DFT results

Formula & Case & Functional & Remark & one third of the trace of the 183W hyperfine tensor A, atom with the most spin, charge state -3 [MHz] \\
\hline
Se vacancy with added 2 F near the interface of amorphous HfO2 on monolayer WSe2 & 1L-WSe2 side of interface 1, defect-interface separation 1.6 Å & HSE06+D3(BJ) & one site in one model; this method missed its lab check & 6.0 \\